Calculated properties

With rev-vdW-DF2, we obtain for Zn_Si in tetragonal MoSi2(110) (Mo/Si termination, site depth 2.3 Å) (remark: this method missed its lab check on pure metals) a substitutional energy of Zn at the Si site (μ_Zn and μ_Si from the pure solids) of 1.29 eV and an E_segr from a like site at 4.5 Å depth to this site (negative if exothermic) of 0.10 eV.
Calculations on one molybdenum atom incorporated on the tungsten sublattice of tetragonal WSi2 at 1.2 Å below the silicon-terminated (112) face with rev-vdW-DF2 (remark: this method missed its lab check on pure metals) yield a substitutional energy of Mo at the W site (μ_Mo and μ_W from the pure solids) of -0.50 eV and an E_segr from a like site at 5.1 Å depth to this site (negative if exothermic) of -0.02 eV.
With BEEF-vdW on rescaled rev-vdW-DF2 geometries, we obtain for the Ni/Si-terminated NiSi(111) slab with As substituted for one of its top-layer Si atoms (indices refer to a cell with b < a < c) (remark: the same calculation in rev-vdW-DF2 missed its lab check on pure metals) a substitution energy E_sub with AsH3 gas minus 3/2 H2 as the As reservoir and solid Si as the Si reservoir of -1.29 eV and an E_segr from a like site at 4.9 Å depth to this site (negative if exothermic) of -1.27 eV.
With RPBE on rescaled rev-vdW-DF2 geometries, we obtain for Nb in place of one Ir atom 4.4 Å below the Ir(111) surface (remark: the same calculation in rev-vdW-DF2 missed its lab check on pure metals) a substitutional energy of Nb at the Ir site (μ_Nb and μ_Ir from the pure solids) of -2.03 eV.